Computed values

Calculations on MoO5Zr (space group #107) (at p = 12 GPa) with PBEsol yield a computed smallest direct gap of 1.102 eV.

With r2SCAN, we obtain for wurtzite zinc monoselenide (space group #186) a lowest optical phonon at the zone centre (negative if imaginary) of 54.57 cm⁻¹, a mean electronic relative permittivity of 6.301 and a long-wavelength refractive index (mean over directions) of 2.510. Experiment gives ZnSe (F-43m) an electronic permittivity of 6.2. Experiment gives ZnSe (cubic, F-43m) a refractive index of 2.6 (single crystal, at 633 nm).